Q: What does DFT-r2SCAN give for Ga2Ni3Y (space group P6/mmm)?
A: The ρ (I ∥ a) at room temperature is 81 uOhm cm and the ρc(300 K) is 9.0 uOhm cm.

Q: What does DFT-r2SCAN give for MoRu3 (space group P-6m2)?
A: The ρ (I ∥ a) at room temperature is 16 uOhm cm and the ρc(300 K) is 22 uOhm cm.